Calculated properties

r²SCAN run on Pb2DyTaO6 in R3, rhombohedral (remark: 4f moments left out) finished: net magnetic moment μ = 0.0 μB per atom
r²SCAN run on Hf(CN2)2 in C2/c finished: net magnetic moment μ = 0.0 μB per atom
r²SCAN run on Sc2PtAuSb2 in P-4m2, tetragonal finished: net magnetic moment μ = 0.0 μB per atom
r²SCAN run on ScTaTcIr in Pmma finished: net magnetic moment μ = 0.0 μB per atom